[r²SCAN+rVV10] vacuum-separated HfO₂ (111) slab containing 2 cation layers and constructed from the monoclinic structure (space group P21/c), H₂O uptake: 4 per 49 Å² per face (remark: not checked against measurements; sensitive to the arrangement of H; the k-mesh can miss a band edge): electron affinity E_vac − EC (bulk EC, avg. of both faces) = 1.85 eV
[r²SCAN+rVV10] vacuum-separated ZrO₂ (100) slab containing 6 cation layers and constructed from the monoclinic structure (space group P21/c), nothing adsorbed on either face (remark: not checked against measurements; the k-mesh can miss a band edge): electron affinity E_vac − EC (bulk EC, avg. of both faces) = 3.64 eV
[one-shot HSE06 on r²SCAN+rVV10 orbitals and geometries] free-standing Hf₀.₅Zr₀.₅O₂ slab (parent phase: polar orthorhombic Pca21, orientation: (111), cation layers: 5), P ∥ c, alternating Hf/Zr planes, 1×2 cell, 1 OH⁻ (+ face) and 1 H⁺ (− face) adsorbed per 91 Å² (remark: not checked against measurements; sensitive to the arrangement of H; the k-mesh can miss a band edge): electron affinity (EA) based on the bulk conduction band edge, on the face with positive polarisation charge = 1.60 eV, electron affinity E_vac − EC (bulk EC, surface with negative bound polarization charge) = 2.31 eV